DFT results

- the aqueous cleavage of the Zr-N bond of Zr(OH)3-NH2 (a cluster model of the oxidised surface of a nitride of Zr) by HF with H3O⁺, 3 further explicit waters, etchant at 1 mol/L, its parts already together, a path on which the metal first binds the new group: r²SCAN-D4/SMD//B3LYP-D4 (remark: this method missed its lab check; the change with temperature is unreliable; the metal has fewer neighbors than in many solids, so may react far more easily than its film; the metal may hold too few waters; ωB97M-V's barriers on metals are below measured ones) log10 of the Eyring rate constant per bond (s⁻¹) at 80 °C and 1 M preassociated etchant 6.1
- the aqueous cleavage of the Si-O bond of Si(C2H5)(OH)2-OSiH3 (a cluster model of a low-k film or a silane's monolayer) by water (helped by H3PO4), 3 further explicit waters, etchant at 1 mol/L, associative path: ωB97M-V/C-PCM//B3LYP-D4 (remark: this method missed its lab check; the change with temperature is unreliable) log₁₀(k_TST/s⁻¹) per bond (80 °C, [etchant] = 1 M) -5.1, log₁₀(k_TST/s⁻¹) per bond (160 °C, [etchant] = 1 M) -4.0
- aqueous cleavage of the Si-O bond of SiF3-OPO(OH)2 (a cluster model of phosphosilicate glass) by F⁻, 3 further explicit waters, etchant at 1 mol/L, associative path: r²SCAN-D4/SMD//B3LYP-D4 (remark: this method missed its lab check; the change with temperature is unreliable) log₁₀(k_TST/s⁻¹) per bond (80 °C, [etchant] = 1 M) 8.4
- aqueous oxidation of the Ge-Si bond of Ge(SiH3)(OH)2-SiH3 (a cluster model of SiGe) by peracetic acid with HF, 3 further explicit waters, etchant at 1 mol/L, its parts already together, multistep oxidation: PBE0-D3(BJ)/SMD//B3LYP-D4 (remark: this method missed its lab check; the change with temperature is unreliable; ωB97M-V's barriers for Ge and SiGe are far above those from measured etch rates) log10 of the Eyring rate constant per bond (s⁻¹) at 80 °C and 1 M preassociated etchant 0.0
- Si–O bond cleavage in Si(OH)F2-OSiH3 (a cluster model of SiO2) by H2O2 in aqueous solution with the reagent's O–O bond left intact, 3 further explicit waters, etchant at 1 mol/L, associative path: r²SCAN-D4/SMD//B3LYP-D4 (remark: this method missed its lab check; the change with temperature is unreliable) log₁₀(k_TST/s⁻¹) per bond (80 °C, [etchant] = 1 M) 2.1
- hydrolytic cleavage of the silicon–oxygen bond of the SiO2 model compound SiF3-OSi(OSiH3)3 by H2O in an aqueous medium, 3 further explicit waters, in pure water, associative path: PBE0-D3(BJ)/SMD//B3LYP-D4 (remark: this method missed its lab check; the change with temperature is unreliable) log₁₀(k_TST/s⁻¹) per bond (pure H₂O, 80 °C) 6.3, log₁₀(k_TST/s⁻¹) per bond (pure H₂O, 160 °C) 5.8
- the aqueous cleavage of the Si-O bond of Si(OH)2F-OH by HF, 3 further explicit waters, etchant at 1 mol/L, associative path: DLPNO-CCSD(T)/CBS//B3LYP-D4 plus ωB97M-V/SMD solvation (remark: this method missed its lab check; the change with temperature is unreliable) log₁₀(k_TST/s⁻¹) per bond (80 °C, [etchant] = 1 M) 4.1
- the aqueous cleavage of the Si-C bond of SiF3-CH3 (a cluster model of a low-k organosilicate) by HF, 2 further explicit waters, etchant at 1 mol/L, associative path: PBE0-D3(BJ)/SMD//B3LYP-D4 (remark: this method missed its lab check; the change with temperature is unreliable) log₁₀(k_TST/s⁻¹) per bond (80 °C, [etchant] = 1 M) -9.4
- HF-induced rupture of the Si–Si bond in the model silicon cluster SiH(SiH3)2-SiH3 in water with HCl present, 3 further explicit waters, etchant at 1 mol/L, its parts already together, direct path with no adduct: DLPNO-CCSD(T)/CBS//B3LYP-D4 plus ωB97M-V/SMD solvation (remark: this method missed its lab check; the change with temperature is unreliable) log10 of the Eyring rate constant per bond (s⁻¹) at 80 °C and 1 M preassociated etchant -8.8
- aqueous oxidation of the Ge-H bond of GeH(GeH3)2-H (a cluster model of germanium) by peracetic acid with HF, 3 further explicit waters, etchant at 1 mol/L, its parts already together, one-step oxidation: LC-ωPBE-D3(BJ)/SMD//B3LYP-D4 (remark: this method missed its lab check; the change with temperature is unreliable; B3LYP-D4 and ωB97M-V disagree, so the saddle may be misplaced; ωB97M-V's barriers for Ge and SiGe are far above those from measured etch rates) log10 of the Eyring rate constant per bond (s⁻¹) at 80 °C and 1 M preassociated etchant -9.1
- aqueous cleavage of the Ge-O bond of Ge(OH)3-OSi(OH)3 (a cluster model of SiGe's oxide) by H2O2 (keeping its O-O bond), 3 further explicit waters, etchant at 1 mol/L, associative path: LC-ωPBE-D3(BJ)/SMD//B3LYP-D4 (remark: this method missed its lab check; the change with temperature is unreliable) log₁₀(k_TST/s⁻¹) per bond (80 °C, [etchant] = 1 M) 2.3
- the aqueous cleavage of the Si-O bond of SiF3-OSi(NH2)3 (a cluster model of silicon oxynitride) by HF, 3 further explicit waters, etchant at 1 mol/L, associative path: LC-ωPBE-D3(BJ)/SMD//B3LYP-D4 (remark: this method missed its lab check; the change with temperature is unreliable) log₁₀(k_TST/s⁻¹) per bond (80 °C, [etchant] = 1 M) 7.1
- the aqueous cleavage of the Si-F bond of Si(SiH3)3-F (a cluster model of silicon after a halogen's etch) by water (helped by HF), 3 further explicit waters, etchant at 1 mol/L, associative path: r²SCAN-D4/SMD//B3LYP-D4 (remark: this method missed its lab check; the change with temperature is unreliable) log₁₀(k_TST/s⁻¹) per bond (80 °C, [etchant] = 1 M) 1.4
- Si-O bond cleavage in Si(OH)3-OB(OH)2 (a borosilicate glass cluster model) by HF with H3O⁺ in aqueous solution, 3 further explicit waters, etchant at 1 mol/L, its parts already together, associative path: PBE0-D3(BJ)/SMD//B3LYP-D4 (remark: this method missed its lab check; the change with temperature is unreliable) log10 of the Eyring rate constant per bond (s⁻¹) at 80 °C and 1 M preassociated etchant 2.7
- aqueous cleavage of the Si-O bond of Si(OH)2-O in the ring Si(OH)2O(SiH2O)4 (a cluster model of SiO2) by H3PO4, 3 further explicit waters, etchant at 1 mol/L, associative path: LC-ωPBE-D3(BJ)/SMD//B3LYP-D4 (remark: this method missed its lab check; the change with temperature is unreliable) log₁₀(k_TST/s⁻¹) per bond (80 °C, [etchant] = 1 M) 1.7, log₁₀(k_TST/s⁻¹) per bond (160 °C, [etchant] = 1 M) 1.7
- the aqueous cleavage of the Si-O bond of SiH3-OSiH3 (a cluster model of hydrogen silsesquioxane) by HF, 3 further explicit waters, etchant at 1 mol/L, associative path: LC-ωPBE-D3(BJ)/SMD//B3LYP-D4 (remark: this method missed its lab check; the change with temperature is unreliable) log₁₀(k_TST/s⁻¹) per bond (80 °C, [etchant] = 1 M) 3.8